Computed values

ordered Mg0.25Cd0.25Zn0.5S [Cm] | MACE-MPA-0 (machine-learned potential) | GH 23.42 GPa | Young's modulus (Voigt–Reuss–Hill average) 62.33 GPa | highest Gamma-point phonon wavenumber of the calculated cell 321.2 cm-1 | enthalpy of mixing ΔH_mix from the Cm end members CdZnS2 and MgZnS2 1.722 meV atom⁻¹ | Poisson's ratio (Voigt–Reuss–Hill average) 0.330 | vL (polycrystal) 5.011 km/s
InGa2AlSb2As2 [Cm] | SevenNet-0 (machine-learned potential) | GH 18.22 GPa | Young's modulus (Voigt–Reuss–Hill average) 48.31 GPa | Poisson's ratio (Voigt–Reuss–Hill average) 0.326 | empirical-model Hv 2.751 GPa | vL (polycrystal) 3.772 km/s | polycrystalline transverse sound velocity 1.917 km/s
ordered HgS0.25Se0.25Te0.5 [I-42m] | PET-OMat-S+D3(BJ) (machine-learned potential) | GH 8.59 GPa | Young's modulus (Voigt–Reuss–Hill average) 24.20 GPa | single-crystal elastic constant C11 52.96 GPa | single-crystal elastic constant C12 40.48 GPa | single-crystal elastic constant C13 39.91 GPa | single-crystal elastic constant C33 52.14 GPa
ordered Sr2TeBr1.5Cl0.5 [Cm] | PET-OMat-S+D3(BJ) (machine-learned potential) | GH 11.83 GPa | Young's modulus (Voigt–Reuss–Hill average) 31.19 GPa | highest Gamma-point phonon wavenumber of the calculated cell 174.8 cm-1 | enthalpy of mixing ΔH_mix from the P-3m1 end members Sr2TeBr2 and Sr2TeCl2 3.440 meV atom⁻¹ | Poisson's ratio (Voigt–Reuss–Hill average) 0.318 | vL (polycrystal) 3.215 km/s
CsZnScF6 [P312] | SevenNet-l3i5 (machine-learned potential) | GH 11.19 GPa | Young's modulus (Voigt–Reuss–Hill average) 29.69 GPa | single-crystal elastic constant C11 59.92 GPa | single-crystal elastic constant C12 31.76 GPa | single-crystal elastic constant C13 16.15 GPa | single-crystal elastic constant C33 31.05 GPa
Hg2Cd4S3Se3 [P3m1] | PBEsol | GH 15.51 GPa | Young's modulus (Voigt–Reuss–Hill average) 42.58 GPa | single-crystal elastic constant C11 78.11 GPa | single-crystal elastic constant C12 48.80 GPa | single-crystal elastic constant C13 39.70 GPa | single-crystal elastic constant C33 87.12 GPa
CsClF6 [R-3] | SevenNet-l3i5 (machine-learned potential) | GH 5.02 GPa | Young's modulus (Voigt–Reuss–Hill average) 13.21 GPa | single-crystal elastic constant C11 14.73 GPa | single-crystal elastic constant C12 6.96 GPa | single-crystal elastic constant C13 9.22 GPa | single-crystal elastic constant C33 36.73 GPa
Ba2AgAuO4 [C2/m] | MACE-MPA-0 (machine-learned potential) | GH 24.83 GPa | Young's modulus (Voigt–Reuss–Hill average) 66.32 GPa | highest Gamma-point phonon wavenumber of the calculated cell 471.5 cm-1 | Poisson's ratio (Voigt–Reuss–Hill average) 0.335 | vL (polycrystal) 3.744 km/s | polycrystalline transverse sound velocity 1.864 km/s
NaBaSrO6I [F-43m] | MACE-MPA-0 (machine-learned potential) | GH 45.10 GPa | Young's modulus (Voigt–Reuss–Hill average) 113.4 GPa | highest Gamma-point phonon wavenumber of the calculated cell 683.4 cm-1 | Poisson's ratio (Voigt–Reuss–Hill average) 0.257 | vL (polycrystal) 5.064 km/s | polycrystalline transverse sound velocity 2.897 km/s
ordered CdS0.75Te0.25 [P-4m2] | Stillinger-Weber (force field) | GH 32.78 GPa | Young's modulus (Voigt–Reuss–Hill average) 82.23 GPa | single-crystal elastic constant C11 98.62 GPa | single-crystal elastic constant C12 28.48 GPa | single-crystal elastic constant C13 38.81 GPa | single-crystal elastic constant C33 92.88 GPa
Ba2CdWO6 [I4/m] | PBEsol | GH 37.80 GPa | Young's modulus (Voigt–Reuss–Hill average) 103.5 GPa | single-crystal elastic constant C11 198.7 GPa | single-crystal elastic constant C12 87.05 GPa | single-crystal elastic constant C13 100.7 GPa
Ca2AgSi [Fm-3m] | PET-OMAD-S (machine-learned potential) | GH 19.96 GPa | Young's modulus (Voigt–Reuss–Hill average) 52.47 GPa | single-crystal elastic constant C11 56.03 GPa | single-crystal elastic constant C12 42.68 GPa | single-crystal elastic constant C44 39.86 GPa | Poisson's ratio (Voigt–Reuss–Hill average) 0.314